Simulation summary

formula & system & method & net spin within the atom's Voronoi cell [electrons] \\
\hline
monoclinic HfO2 & complex formed by a W substitutional on Hf and a Zr substitutional on Hf (W_Hf–Zr_Hf), charge 0, spin 1, about C1 symmetry, nucleus: W with 7 O at 2.02 to 2.20 Å, part of the defect and with the most spin & PBEsol on HSE06 geometries & 1.375 \\